DFT results

Formula; Space group; Case; Functional; Remark; Result
monoclinic HfO2; P21/c; Y on Hf's site next to interstitial H, charge 0; r²SCAN; -; "O Bader charge (one atom, 1.1 Å from the defect center) -1.37 e; O Bader charge (one atom, 2.1 Å from the defect center) -1.31 e; O Bader charge (one atom, 2.2 Å from the defect center) -1.36 e; O Bader charge (one atom, 2.3 Å from the defect center) -1.37 e; O Bader charge (one atom, 2.7 Å from the defect center) -1.32 e; Hf Bader charge (one atom, 2.8 Å from the defect center) 2.64 e"
freestanding corundum-type Al2O3 (α phase, R-3c) nanosheet with (0001) faces and a thickness of 8 cation layers; -; indices referred to a 4.8 × 4.8 × 13.0 Å cell, 1 × (2 N substituting for 3 O) per 20 Å² surface cell on each side; r2SCAN+rVV10; "not checked against measurements; it may have no barrier to the lower form; only metastable"; "out-of-plane distance between metal-ion layers 1 and 2, numbered from the termination with the higher vacuum level 1.431 Å; out-of-plane distance between metal-ion layers 2 and 3, numbered from the termination with the higher vacuum level 2.102 Å; out-of-plane distance between metal-ion layers 3 and 4, numbered from the termination with the higher vacuum level 2.220 Å; out-of-plane distance between metal-ion layers 4 and 5, numbered from the termination with the higher vacuum level 2.151 Å; out-of-plane distance between metal-ion layers 5 and 6, numbered from the termination with the higher vacuum level 2.134 Å; out-of-plane distance between metal-ion layers 6 and 7, numbered from the termination with the higher vacuum level 2.341 Å"
HCOOH(ads) → CHOH(ads) + O(ads) on Ru(0001) at a CO precoverage of 9.8 nm⁻²; -; supercell area of 1.02 nm²; harmonic transition-state theory on optB88-vdW//rev-vdW-DF2; the same calculation in rev-vdW-DF2 missed its lab check on clean surfaces' barriers; "log10(k1/s⁻¹), forward step, T = 200 °C -4.3; log10(k1/s⁻¹), forward step, T = 300 °C -1.6; log10(k1/s⁻¹), forward step, T = 400 °C 0.4; log10 of the reverse rate coefficient in s⁻¹ per surface site at 300 °C, for unit coverages of the reacting species -0.1"
a-InZnO (In:Zn = 1:1); -; "O atom (bonded to 4 In; 3.81 Å from the defect) at interstitial H (charge +1; as a hydroxyl; nearest metals In at 2.6 Å, Zn at 2.6 Å, In at 2.7 Å, In at 2.9 Å and In at 3.0 Å)"; r²SCAN; "not checked against measurements; a learned potential made the glass; includes a lasting rearrangement of the glass; without the cell's charged background, about 0.2 eV higher per unit of positive charge; with the core hole its sign may differ"; "O 1s binding energy shift without final-state effects, relative to the O average in the defect-free film -0.46 eV; O 1s binding energy shift without final-state effects, relative to the same atom in the absence of the defect 0.19 eV"